Computed values

HSE06@PBE gives the (10-10) surface of wurtzite ZnS (P63mc) (6.6 Å film) a theoretical smallest direct gap of 3.586 eV. In the lab, bulk ZnS (2H, P63mc) shows a band gap of 3.91 eV (2 K, gap at Gamma).